1. elementary step cyclo[CCH(O)CH2CH2CHCHCH2CH2]* + O* -> cyclo[CCH(O)CH2CH2CCHCH2CH2]* + OH* on the Ir(100) surface: optB88-vdW//rev-vdW-DF2 (remark: not checked against measurements) Δ_rE for separately adsorbed species -0.58 eV